Simulation summary

Compound & Space group & Functional & Average distance between K and its 6 nearest neighbours [angstrom] \\
\hline
K2 La1 Te4 Y1 & #10 & r²SCAN & 3.542 \\
K2 Sc1 Te4 Y1 & #10 & HSE06 & 3.514 \\